We ran ωB97X-D3(BJ) on gaseous BaF2⁻ (doublet, anion of: barium difluoride) and found that its Hirshfeld charge on Ba is 0.06 e, its Hirshfeld partial charge on each fluorine atom is -0.53 e, its Hirshfeld spin population on the Ba atom is 0.99 and its Hirshfeld spin population ρ_spin of each F is 0.00. We ran ωB97X-D3(BJ) on gaseous BaI⁺ (singlet, cation of: barium monoiodide) (remark: the ion may have a lower form) and found that its Hirshfeld charge on Ba is 1.25 e and its Hirshfeld charge on I is -0.25 e. We ran ωB97X-D3(BJ) on gaseous BaF⁻ (singlet, anion of: barium monofluoride) and found that its Hirshfeld charge on Ba is -0.49 e and its Hirshfeld charge on F is -0.51 e. When gaseous BaCl (name: barium monochloride) is calculated with ωB97X-D3(BJ), the Hirshfeld charge on Ba is 0.45 e, the Hirshfeld charge on Cl is -0.45 e, the Hirshfeld spin population on the Ba atom is 0.98 and the Hirshfeld spin population on the Cl atom is 0.01. We ran ωB97X-D3(BJ) on gaseous Ba(OH)2⁺ (doublet, cation of: dihydroxobarium) and found that its Hirshfeld charge on Ba is 1.28 e, its Hirshfeld partial charge of each hydroxide ligand is -0.14 e, its Hirshfeld spin population on the Ba atom is -0.01 and its net Hirshfeld spin on each coordinated OH group is 0.50.